{"formula": "Rh_2 cluster on the buckled-dimer p(2×2) reconstruction of clean Si0.5Ge0.5(100)", "case": "minimum-energy geometry found, adsorbate–surface reaction allowed", "xc": "r2SCAN+rVV10", "remark": "an atom lies within the surface; the lowest form lies wholly beneath the top layer; it reacts with the surface, and a lower structure may well be missing", "net Bader charge of the cluster [e]": -2.09, "cluster net spin magnetic moment from Hirshfeld analysis [μB]": 0.3, "energy to detach the cluster from the support with its shape held frozen (positive if bound) [eV]": 10.39}